Simulation summary

* HfNb3S8 [Cmmm, no. 65]: GGA-PBEsol formation energy -1.06 eV per atom